Calculated properties

formula; space group; system; theory; CQ(¹⁴N) [MHz]; local spin population from Voronoi analysis [electrons]
beta-Si3N4; P63/m, No. 176; missing silicon atom, charge 0, spin 1, about Cs symmetry, nucleus: N with 3 Si at 1.73 to 1.74 Å, 2.73 Å from the atom with the most spin, mean of 2 alike; r2SCAN on HSE06 geometries; -1.94; 0.046